r²SCAN gives the Hf-Fe-Pd compound HfFe<sub>4</sub>Pd in F-43m (remark: without LO-TO splitting) a highest phonon wavenumber at q = 0 (without LO–TO splitting) of 368 cm-1.